Task: estimate the GFN1-xTB (tight binding) result for AlB3N2P2 (P3m1) (remark: without LO-TO splitting).
Answer: highest zone-center phonon 954 cm-1

Q: What does PET-OMat-S (machine-learned potential) give for GeSnO3 (Amm2) (P = 7.5 GPa) (remark: without LO-TO splitting)?
A: The highest zone-center phonon is 737 cm-1.

Q: What does GFN1-xTB (tight binding) give for ordered In0.5Ga0.5N (P-4m2) (remark: without LO-TO splitting)?
A: The highest zone-center phonon is 437 cm-1.

Task: estimate the PET-OMat-S (machine-learned potential) result for CoPt3Si4 (Pm) (remark: without LO-TO splitting).
Answer: highest zone-center phonon 442 cm-1